| compound | symmetry | method | computed E_gap [eV] |
|---|---|---|---|
| HfSnS3Se | Cm | HSE06+D3(BJ) | 1.36 |